Computed values

Tricarbonyl(trimethylenemethane)ruthenium adsorbed on a full inhibitor layer of bis(dimethylamino)dimethylsilane (bound by SiMe2(NMe2)2 + H* → SiC4H12N* + C2H7N; 1.7 per nm²) on amorphous HfO2 with 6.7 OH per nm² (1.19 nm² cell) was studied in r²SCAN+rVV10 (remark: one patch of a glass that a learned potential made), where its closest approach of the molecule's H to any surface Hf atom equals 3.22 Å, its precursor Ru height relative to the top of the undisturbed layer (highest heavy atom) equals 0.1 Å and its sum of the Bader net atomic charges over the adsorbed molecule equals -0.02 e.